{"compound": "USb2O6", "space_group": "C2/m", "system": "(001) surface", "method": "r2SCAN+rVV10", "IP [eV]": 6.03}
{"compound": "magnesium boronitride (Mg3BN3)", "space_group": "#123", "method": "HSE06", "calculated lowest direct bandgap [eV]": 1.50}
{"compound": "AcPt3S4", "space_group": "Pm-3n", "method": "r2SCAN+rVV10", "volume [Å³/atom]": 19.5}
{"compound": "niobium dioxide bromide (NbO2Br)", "space_group": "#11", "method": "r2SCAN+rVV10", "calculated energy gap [eV]": 1.97}
{"compound": "beryllium-doped BP with a dopant concentration of 10^17.4 cm⁻³, grown at 1100 °C and anion share 1", "method": "HSE (25% exact exchange, 33% in cubic BN) defect energies in mass action", "remark": "in holes, at the solubility limit", "doping limit in cm⁻³ (log10)": 17.77}
{"compound": "LiMgPtSn", "space_group": "#216", "method": "r2SCAN+rVV10", "net magnetic moment μ [μB/atom]": 0.00}
{"compound": "dysprosium orthoarsenate (DyAsO4)", "space_group": "#141", "method": "HSE06", "remark": "4f levels left out", "calculated lowest direct bandgap [eV]": 6.08}
{"compound": "Li2BaGe(011) surface", "space_group": "#59", "method": "PBE", "surface formation energy [J/m^2]": 0.45}
{"compound": "aluminium antimonate (AlSbO4)", "space_group": "#109", "method": "r2SCAN+rVV10", "shear elastic modulus [GPa]": 132, "modulus of elasticity [GPa]": 331}
{"compound": "Sn in Al42Ga6N48 at −1% strain", "method": "HSE (32% exact exchange)", "mixing energy with respect to the strain-free binaries [meV per cation]": 18}
{"compound": "caesium azide (CsN3)", "space_group": "#62", "experiment": "CsN3 (I4/mcm): density = 3.5 g/cm³ (approximate)", "method": "r2SCAN+rVV10", "D_calc [g/cc]": 3.15, "decomposition energy (negative if stable) [meV per atom]": 31, "atomisation energy per atom [eV/atom]": 4.01}
{"compound": "PdTlPb", "space_group": "#216", "method": "r2SCAN+rVV10", "net magnetic moment μ [μB/atom]": 0.00}
{"compound": "Bi2ThO4S", "space_group": "R-3m", "method": "r2SCAN+rVV10", "formation energy per atom [eV/atom]": -2.25}
{"compound": "BaPaRhIr(001) surface", "space_group": "#11", "method": "r2SCAN", "surface formation energy [J/m^2]": 0.44}
{"compound": "rock-salt YP", "space_group": "Fm-3m", "experiment": "band gap = 1.0 eV", "method": "HSE06", "calculated energy gap [eV]": 0.00}
{"compound": "TlAs4O6I", "space_group": "#191", "method": "G0W0 from r2SCAN", "quasi-particle gap from single-shot GW [eV]": 4.51}
{"compound": "neutral OV center in 3C-SiC with three side C atoms under (−1.5, −1.5, +1)% strain", "method": "VASP (PBE, k-mesh)", "zero-phonon line [eV]": 0.9542, "Huang-Rhys (HR) factor S": 0.600}
{"compound": "Sc2MgGa2(201) surface", "space_group": "#127", "method": "PBE", "surface formation energy [J/m^2]": 1.13}
{"compound": "LiTi2Os3Si3", "space_group": "#38", "method": "PBEsol", "volume [Å³/atom]": 13.6}
{"compound": "Y4CuSe3", "space_group": "I4/mmm", "method": "r2SCAN+rVV10", "formation energy per atom [eV/atom]": -1.58}
{"compound": "Au3Cu/Pt/Au(111) surface (T = 200 °C)", "method": "RPBE harmonic vibrations", "C–O stretching frequency of atop CO [1/cm]": 2067}
{"compound": "MgCu2-type BaRh2", "experiment": "band gap = 0 eV (C15, a metal, no gap)", "method": "r2SCAN", "calculated energy gap [eV]": 0.00}
{"compound": "K2BaO2", "space_group": "#115", "method": "r2SCAN+rVV10", "formation energy per atom [eV/atom]": -1.70}
{"compound": "vacancy-ordered double perovskite cesium hexabromostannate(IV)", "method": "r2SCAN", "D_calc [g/cc]": 4.33, "decomposition energy (negative if stable) [meV per atom]": -74, "atomisation energy per atom [eV/atom]": 2.85}